Computed values

Within HSE06 hybrid DFT, mixed W/S divacancy in a suspended 2H-WS<sub>2</sub> monolayer (remark: a charge is only barely stable) is found to have a favoured charge state q for E<sub>F</sub> in the middle of the gap of 0.00 e, an upper end of the range of stable charges of 0.00 e and a q<sub>min</sub> (stable charge states) of -2 e.
Al adatom on free-standing monolayer 2H-MoS<sub>2</sub> was studied in r²SCAN+rVV10, where its favoured charge state q for E<sub>F</sub> in the middle of the gap equals 1 e.
Within rev-vdW-DF2, an adatom of Au on free-standing monolayer 2H-WSe2 is found to have a favoured charge state q for E<sub>F</sub> in the middle of the gap of 0.00 e.
Within dielectric-dependent range-separated hybrid r²SCAN, Nb-doped 2H-MoSe<sub>2</sub> monolayer (free-standing) with Nb replacing Mo and a neighbouring adsorbed H atom is found to have a favoured charge state q for E<sub>F</sub> in the middle of the gap of 0.00 e, an upper end of the range of stable charges of 0.00 e and a q<sub>min</sub> (stable charge states) of -1 e.